DFT results

Crystal, Symmetry, System, Method, Proportion of the equilibrium crystal habit covered by {104} faces [%]
Sr3NiNb2O9 (strontium nickel niobate), No. 165, face: (1 0 4), r²SCAN, 39